Calculated properties

surface reaction SiH4* → SiH3* + H* on silicon-terminated NiSi2(111) precovered with 5.2 CH2CHCH2/nm², in-plane cell area 1.15 nm² | harmonic transition-state theory on r2SCAN+rVV10//rev-vdW-DF2 (remark: the same calculation in rev-vdW-DF2 missed its lab check on clean surfaces' barriers; the surface itself rearranges; the layer has a lower arrangement that the search missed; the search may have missed a lower arrangement of the layer) | log10(k_1/s⁻¹), forward step, T = 200 °C: -3.8 | log10(k_1/s⁻¹), forward step, T = 300 °C: -1.4 | log10(k_1/s⁻¹), forward step, T = 400 °C: 0.4 | log10(k_rev/s⁻¹) at 300 °C, per site at unit coverages: -6.2